Simulation summary

Q: What does DFT (PBEsol) give for a (001)-oriented Ba4InO surface [No. 88] (film thickness 18.0 Å)?
A: The electronic density of states near the Fermi level (within about 0.2 eV) is 1.157 states/eV per atom.

Task: estimate the r2SCAN+rVV10 result for the (010) surface of Ge3SSeTe [Cm] (4.0 Å film) (remark: doubtful: it includes the strain energy of another functional's geometry).
Answer: surface energy γ 0.3 J m-2

Q: What does MS-B86bl give for a Ta(Ga) center in Ga2S2Te [No. 109] (on 1 of 16 sublattice sites)?
A: The total spin magnetic moment of the cell is 2 Bohr magnetons and the highest spin moment of any atom is 1.144 Bohr magnetons.

Task: estimate the HSEsol result for a (10-10)-oriented Mg2In7 surface [No. 162] (film thickness 10.3 Å).
Answer: electronic density of states near the Fermi level (within about 0.2 eV) 0.390 states/eV per atom

Q: What does r2SCAN+D3(BJ)-ATM give for Mg substituting for Al (site 1 of 2) in Ga3Al2N4P [Cm] (1 in 6)?
A: The substitutional energy is 1.0 eV.

Q: What does PET-OMat-S (machine-learned potential) give for Mn4Fe7RhSi4 [No. 215] (remark: doubtful: the cell and its end members may not have kept one structure)?
A: The ΔH_mix relative to MnFe2Si (Fm-3m) and MnRh2Si (Fm-3m) is 15.53 meV atom⁻¹.

Task: estimate the HSE06 hybrid DFT result for CoCu8 [No. 71].
Answer: electronic density of states near the Fermi level (within about 0.4 eV) 0.247 states/eV per atom, spin polarization P close to the Fermi level -5.82 % and highest spin moment of any atom 2.004 Bohr magnetons

Q: What does SG4 give for a (100)-oriented SrMg2PtGe surface [No. 107] (film thickness 8.8 Å)?
A: The vacuum work function is 3.4 eV.

Q: What does DFT (PBEsol) give for the (010) surface of NbFeGe [Pnma] (3.8 Å film) (remark: doubtful: the gap is so narrow that the bands may be crossed or inverted)?
A: The calculated lowest direct bandgap is 0.080 eV.

Task: estimate the r2SCAN meta-GGA result for a neutral Te vacancy (site 3 of 5) in Hf4TaSe5Te5 [P3m1] (45-atom cell) (remark: doubtful: the cells may differ in a second way, such as a distortion that only some of them made, so their differences needn't come from the stated change).
Answer: electronic density of states near the Fermi level (within about 0.4 eV) 0.315 states/eV per atom

Task: estimate the HSE06 hybrid DFT result for a (110)-oriented Ti2Fe surface [No. 139] (film thickness 12.5 Å).
Answer: electronic density of states near the Fermi level (within about 0.2 eV) 0.531 states/eV per atom

Task: estimate the DFT-LDA result for Ge3SSe5 [No. 157].
Answer: volume per atom 21 Å³ per atom

Q: What does r2SCAN meta-GGA give for a Ge(C) center (site 1 of 2) in NaLaC2O6 [No. 26] (on 1 of 8 sublattice sites)?
A: The lattice parameter a is 5.308 Å, the b lattice parameter is 6.495 Å, the c lattice constant is 7.153 Å, the mean dopant–neighbour distance over the 3 closest atoms is 1.719 Å and the ΔV_atom/V_atom is 3.034 %.

Task: estimate the r2SCAN meta-GGA result for a neutral N vacancy (site 4 of 4) in In3Al3B2N8 [Cmm2] (32-atom cell).
Answer: total spin magnetic moment of the cell 1 Bohr magnetons and highest spin moment of any atom 0.109 Bohr magnetons

Q: What does HSE06 hybrid DFT give for VNi2Ga [No. 139] (remark: doubtful: it includes the strain energy of another functional's geometry)?
A: The formation enthalpy is -0.3 eV per atom.

Q: What does SevenNet-l3i5 (machine-learned potential) give for O substituting for N (site 1 of 2) in Zr4N3 [P-1] (1 in 12)?
A: The substitutional energy is -1.4 eV.

Task: estimate the rVV10 result for a V(Te)^0 center in tin ditelluride (SnTe2) [No. 164] (Te-rich limit, 27-atom supercell) (remark: doubtful: it includes the strain energy of another functional's geometry).
Answer: E_f 0.2 eV

Task: estimate the DFT (PBEsol) result for a Fe(Ge) center in Mn2Ge [No. 194] (on 1 of 12 sublattice sites).
Answer: electronic density of states near the Fermi level (within about 0.4 eV) 1.009 states/eV per atom, spin polarization P close to the Fermi level -1.79 %, total spin magnetic moment of the cell 47.45 Bohr magnetons and highest spin moment of any atom 2.080 Bohr magnetons

Task: estimate the r2SCAN meta-GGA result for PbSn5Te6 [C2/m] (remark: doubtful: the k-mesh, or the interpolation on it, may be too coarse).
Answer: lattice parameter a 7.844 Å, b lattice parameter 13.57 Å and c lattice constant 7.892 Å

Q: What does DFT (PBEsol) give for W substituting for Zr (site 2 of 2) in LaZr4Se8 [R-3m] (1 in 16)?
A: The electronic density of states near the Fermi level (within about 0.4 eV) is 0.380 states/eV per atom.

Task: estimate the DFT (PBEsol) result for chalcopyrite silver aluminum selenide.
Answer: isotropic shear modulus μ (Hill approximation) 18.26 GPa, VRH-averaged elastic modulus E 49.88 GPa, elastic modulus C11 80.54 GPa, elastic modulus C12 54.76 GPa, elastic modulus C13 54.06 GPa and elastic modulus C33 72.90 GPa

Task: estimate the DFT (PBEsol) result for the (100) surface of YAuCuSi2 [I-4m2] (10.1 Å film).
Answer: electronic density of states near the Fermi level (within about 0.2 eV) 0.403 states/eV per atom

Q: What does DD-r2SCANH give for tungsten trioxide (WO3) [No. 193]?
A: The calculated largest energy gap near the Fermi level is 2.943 eV and the calculated gap between the highest occupied and lowest unoccupied levels is 2.943 eV.
As measured, WO3 (P21/c) has a band gap of 2.76 eV.

Task: estimate the HSE06 hybrid DFT result for the (10-10) surface of AuZn5 [P-62m] (8.2 Å film) (remark: doubtful).
Answer: electronic density of states near the Fermi level (within about 0.2 eV) 0.241 states/eV per atom

Q: What does HSE12s give for TiTaW [P3m1]?
A: The electronic density of states near the Fermi level (within about 0.2 eV) is 0.728 states/eV per atom and the ⟨vF⟩ is 4.114 10⁵ m/s.

Q: What does r2SCAN+SOC give for a Li(Au) center in La6Ir2CoAu [No. 146] (on 1 of 4 sublattice sites)?
A: The substitutional energy is 1.8 eV.

Q: What does HSE06 hybrid DFT give for an Al(V) center in Ta2VO6 [No. 136] (on 1 of 4 sublattice sites) (remark: not the ground state)?
A: The calculated largest energy gap near the Fermi level is 0.905 eV, the calculated gap between the highest occupied and lowest unoccupied levels is 0.000 eV, the total spin magnetic moment of the cell is 10 Bohr magnetons and the highest spin moment of any atom is 2.551 Bohr magnetons.

Q: What does r2SCAN meta-GGA give for a Sc(Pd)^0 center (site 3 of 3) in Ba2ScPd4Sn3 [No. 115] (periodic cell with 30 atoms)?
A: The electronic density of states near the Fermi level (within about 0.4 eV) is 0.608 states/eV per atom.

Q: What does MACE-MPA-0 (machine-learned potential) give for Ca6SeTe5 [No. 12]?
A: The bulk modulus K is 37 GPa.

Task: estimate the PET-OMat-S (machine-learned potential) result for chalcopyrite zinc tin antimonide.
Answer: formation enthalpy -0.1 eV per atom

Task: estimate the vdW-DF-cx result for the (010) surface of Ca2NiWO6 [P21/c] (11.0 Å film) (remark: doubtful: it includes the strain energy of another functional's geometry).
Answer: surface energy γ 1.6 J m-2

Q: What does EAM (force field) give for TaW3Mo2 [No. 123]?
A: The elastic modulus C44 is 128.2 GPa, the ν (Hill average) is 0.295, the longitudinal acoustic velocity (polycrystalline average) is 5.224 km/s, the polycrystalline transverse sound velocity is 2.817 km/s and the elastic-constant Debye temperature TD is 370.5 K.